Computed values

formula & space group & theory & result \\
\hline
Ta9In3N4 & P6_3/mcm, No. 193 & r2SCAN & density 13.75 g/cc; cohesive energy (E_coh) 6.86 eV per atom; density of states at the Fermi level 0.26 per eV per atom \\
cubic tricobalt tetraoxide & - & HSE06 & calculated electronic band gap 3.46 eV \\
Ni2ZnGa & P4/mmm, No. 123 & r2SCAN & net spin moment 0.00 μB/atom \\
Ti8Ir4PtAu3Zn2 & Amm2 & r2SCAN & elastic shear modulus 63 GPa; Young's modulus 169 GPa \\
Ti2Ge3Si (111) surface & C222_1, No. 20 & r2SCAN & surface energy γ 1.45 J m-2 \\
La3AgO6 & P2/m, No. 10 & HSEsol & calculated min. direct gap 2.78 eV; calculated Eg (with SOC) 2.63 eV; density 6.89 g/cc; formation energy with respect to competing phases 19 meV/atom \\
NaSr4GeSe4 & P-4, No. 81 & r2SCANh & net spin moment 0.00 μB/atom \\
Cs2NiTeS2 & P2_1/m, No. 11 & r2SCAN+rVV10 & calculated electronic band gap 0.84 eV \\